## C18H12N2O2 (P-1, No. 2)
rVV10 results
formation energy: -0.19 eV per atom